When hexagonal EuCl$_{3}$O$_{12}$ [P6$_{3}$/m, #176] is calculated with DFT-r2SCAN, the C$_{11}$ is 35.5 GPa, the C$_{12}$ is 14.5 GPa, the C$_{13}$ is 26.3 GPa, the C$_{33}$ is 76.7 GPa and the C$_{44}$ is 25.2 GPa.
When cubic WBa$_{3}$O$_{6}$ [Fm-3m, #225] is calculated with DFT-r2SCAN (remark: elastically unstable), the C$_{11}$ is 221 GPa, the C$_{12}$ is 43.5 GPa and the C$_{44}$ is -41.7 GPa.
We ran DFT-r2SCAN on orthorhombic ScLa$_{3}$S$_{6}$ [Pnnm, #58] and found that its C$_{44}$ is 44.9 GPa, its C$_{55}$ is 38.6 GPa and its C$_{66}$ is 34.4 GPa.
When tetragonal ordered Ta$_{2.5}$Nb$_{0.5}$Pt [P-4m2, #115] is calculated with DFT-r2SCAN, the C$_{11}$ is 456 GPa, the C$_{12}$ is 127 GPa, the C$_{13}$ is 127 GPa, the C$_{33}$ is 451 GPa, the C$_{44}$ is 77.6 GPa and the C$_{66}$ is 80.5 GPa.
When clinopyroxene LiGe$_{2}$VO$_{6}$ is calculated with r²SCAN+U, the C$_{46}$ is 0.1 GPa.
When ZrTi2O [Cmmm] is calculated with DFT-r2SCAN, the C$_{11}$ is 292 GPa, the C$_{12}$ is 79.5 GPa, the C$_{13}$ is 55.6 GPa, the C$_{22}$ is 316 GPa, the C$_{23}$ is 95.1 GPa and the C$_{33}$ is 308 GPa.
We ran DFT-r2SCAN on orthorhombic Ni$_{3}$W [Pmmn, #59] and found that its C$_{11}$ is 477 GPa, its C$_{12}$ is 151 GPa, its C$_{13}$ is 171 GPa, its C$_{22}$ is 475 GPa, its C$_{23}$ is 202 GPa and its C$_{33}$ is 455 GPa.
When Ba4GaGe3 [Pmm2] is calculated with DFT-r2SCAN, the C$_{11}$ is 61.9 GPa, the C$_{12}$ is 17.4 GPa, the C$_{13}$ is 13.0 GPa, the C$_{22}$ is 65.8 GPa, the C$_{23}$ is 22.4 GPa and the C$_{33}$ is 46.0 GPa.
When orthorhombic InLiS$_{2}$ is calculated with DFT-r2SCAN, the C$_{11}$ is 68.1 GPa, the C$_{12}$ is 30.8 GPa, the C$_{13}$ is 24.6 GPa, the C$_{22}$ is 58.2 GPa, the C$_{23}$ is 23.9 GPa and the C$_{33}$ is 73.2 GPa.
When Zr5NbZn4 [P4/mmm] is calculated with DFT-r2SCAN, the C$_{11}$ is 138 GPa, the C$_{12}$ is 113 GPa, the C$_{13}$ is 94.8 GPa, the C$_{33}$ is 136 GPa, the C$_{44}$ is 66.5 GPa and the C$_{66}$ is 67.4 GPa.
When monoclinic NiMg$_{2}$Ca$_{8}$ [C2/m, #12] is calculated with DFT-r2SCAN, the C$_{46}$ is 3.5 GPa.
We ran DFT-r2SCAN on tetragonal Sn$_{2}$Al$_{4}$NiCa$_{2}$ [I4/mmm, #139] and found that its C$_{11}$ is 130 GPa, its C$_{12}$ is 34.4 GPa, its C$_{13}$ is 33.4 GPa, its C$_{33}$ is 115 GPa, its C$_{44}$ is 32.6 GPa and its C$_{66}$ is 50.6 GPa.
When Ca2La3 [R-3m] is calculated with DFT-r2SCAN, the C$_{11}$ is 45.9 GPa, the C$_{12}$ is 13.2 GPa, the C$_{13}$ is 5.5 GPa, the C$_{33}$ is 47.2 GPa, the C$_{44}$ is 9.5 GPa and the C$_{14}$ is -5.5 GPa.
When AlGeTe [R-3m] is calculated with r²SCAN+rVV10, the C$_{11}$ is 94.8 GPa, the C$_{12}$ is 24.9 GPa, the C$_{13}$ is 10.8 GPa, the C$_{33}$ is 39.1 GPa, the C$_{44}$ is 11.8 GPa and the C$_{14}$ is -1.3 GPa.
When orthorhombic Sn$_{2}$InPt$_{2}$RhY$_{3}$ [Amm2, #38] is calculated with DFT-r2SCAN, the C$_{44}$ is 53.0 GPa, the C$_{55}$ is 63.3 GPa and the C$_{66}$ is 64.3 GPa.
When HfTa5 [Cmmm] is calculated with DFT-r2SCAN, the C$_{11}$ is 257 GPa, the C$_{12}$ is 121 GPa, the C$_{13}$ is 143 GPa, the C$_{22}$ is 266 GPa, the C$_{23}$ is 160 GPa and the C$_{33}$ is 235 GPa.
We ran DFT-r2SCAN on trigonal GaInNi$_{4}$Zr$_{2}$ [P-3m1, #164] and found that its C$_{11}$ is 253 GPa, its C$_{12}$ is 122 GPa, its C$_{13}$ is 107 GPa, its C$_{33}$ is 233 GPa, its C$_{44}$ is 55.6 GPa and its C$_{14}$ is -1.2 GPa.
When monoclinic AlMg$_{11}$Sr [C2/m, #12] is calculated with DFT-r2SCAN, the C$_{44}$ is 37.3 GPa, the C$_{55}$ is 26.9 GPa, the C$_{66}$ is 24.7 GPa, the C$_{15}$ is -0.3 GPa, the C$_{25}$ is -3.1 GPa and the C$_{35}$ is 0.7 GPa.
We ran DFT-r2SCAN on tetragonal Zn$_{2}$Ni$_{2}$Ca [I4/mmm, #139] and found that its C$_{11}$ is 129 GPa, its C$_{12}$ is 40.3 GPa, its C$_{13}$ is 79.0 GPa, its C$_{33}$ is 140 GPa, its C$_{44}$ is 24.4 GPa and its C$_{66}$ is 29.0 GPa.
We ran DFT-r2SCAN on orthorhombic Ir$_{2}$Mg$_{5}$La [Immm, #71] and found that its C$_{44}$ is 17.4 GPa, its C$_{55}$ is 29.7 GPa and its C$_{66}$ is 51.6 GPa.
When hexagonal Al$_{3}$AgCa$_{3}$Si$_{2}$ [P-62m, #189] is calculated with DFT-r2SCAN, the C$_{11}$ is 127 GPa, the C$_{12}$ is 34.9 GPa, the C$_{13}$ is 33.6 GPa, the C$_{33}$ is 145 GPa and the C$_{44}$ is 65.4 GPa.
We ran r²SCAN+rVV10 on Ba2GaGeP [P21/m] and found that its C$_{44}$ is 23.0 GPa, its C$_{55}$ is 12.8 GPa, its C$_{66}$ is 14.5 GPa, its C$_{15}$ is -3.8 GPa, its C$_{25}$ is -2.1 GPa and its C$_{35}$ is 5.6 GPa.
We ran r²SCAN+rVV10 on Mg2Al2S5 [P-3m1] and found that its C$_{11}$ is 125 GPa, its C$_{12}$ is 42.5 GPa, its C$_{13}$ is 16.6 GPa, its C$_{33}$ is 58.6 GPa, its C$_{44}$ is 15.3 GPa and its C$_{14}$ is 2.1 GPa.
We ran DFT-r2SCAN on orthorhombic NiNdGe$_{3}$ [Cmmm, #65] and found that its C$_{44}$ is 68.1 GPa, its C$_{55}$ is 63.5 GPa and its C$_{66}$ is 76.9 GPa.